First-principles data

| Formula | Case | Method | Remark | Result |
|---|---|---|---|---|
| amorphous Ga-Zn oxide (Ga:Zn = 5:1) | Ga atom (bonded to 6 O at 1.97 to 2.20 Å), defect-free, quenched sample 3 | r2SCAN with semicore states | such values missed their lab check; a learned potential made the glass | NQCC C_Q for Ga-71 -9.1 MHz |
| amorphous gallium zinc oxide with an atomic Ga:Zn ratio of 2:1 | Ga atom (bonded to 4 O; 3.08 Å from the defect) at interstitial H (charge -1; as H on metal; nearest metals Ga at 1.7 Å, Zn at 1.8 Å, Ga at 2.2 Å, Zn at 3.0 Å and Ga at 3.1 Å) | LAK on r2SCAN geometries | such values missed their lab check; a learned potential made the glass; usually not the lowest form at this charge | NQCC C_Q for Ga-71 21.0 MHz |
| amorphous In-Ga-Zn oxide (In:Ga:Zn = 1:4:1) | Ga atom (bonded to 4 O; 2.77 Å from the defect) at an O vacancy holding two H (charge +2; as one H on metal and a hydroxyl; the missing O was bonded to 1 In, 1 Ga and 1 Zn; nearest metals Ga at 2.1 Å, Zn at 2.2 Å, In at 2.7 Å, Ga at 2.8 Å and Zn at 3.1 Å) | LAK on r2SCAN geometries | such values missed their lab check; a learned potential made the glass | NQCC C_Q for Ga-71 13.6 MHz |
| amorphous In-Ga oxide (In:Ga = 1:5) | Ga atom (bonded to 4 O; to 5 O without the defect; 1.67 Å from the defect) at an O vacancy (charge +2; the missing O was bonded to 2 In and 2 Ga; nearest metals Ga at 1.7 Å, Ga at 2.2 Å, In at 2.5 Å, In at 2.9 Å and Ga at 3.1 Å) | r2SCAN meta-GGA | such values missed their lab check; a learned potential made the glass; includes a lasting rearrangement of the glass; the sign means little, as η is near 1 | NQCC C_Q for Ga-71 21.2 MHz; asymmetry parameter of the nuclear quadrupole interaction 0.94 |
| amorphous indium gallium oxide with an atomic In:Ga ratio of 1:2 | Ga atom (bonded to 5 O; to 4 O without the defect; 2.47 Å from the defect) at interstitial H (charge -1; as a hydroxyl; nearest metals Ga at 2.5 Å, In at 2.7 Å, Ga at 3.1 Å, In at 3.2 Å and Ga at 3.2 Å) | r2SCAN meta-GGA | such values missed their lab check; a learned potential made the glass; the structure isn't a minimum in HSE06; metals trap two of the electrons, and in HSE06 such forms are almost never as stable as charge +1; includes a lasting rearrangement of the glass | NQCC C_Q for Ga-71 13.8 MHz; asymmetry parameter of the nuclear quadrupole interaction 0.72 |
| am-Ga₂O₃ | Ga atom (bonded to 4 O; 2.84 Å from the defect) at an O vacancy (charge +2; the missing O was bonded to 3 Ga; nearest metals Ga at 2.4 Å, Ga at 2.7 Å, Ga at 2.8 Å, Ga at 3.0 Å and Ga at 3.0 Å) | HSE06 on r2SCAN geometries | such values missed their lab check; a learned potential made the glass | NQCC C_Q for Ga-71 23.3 MHz |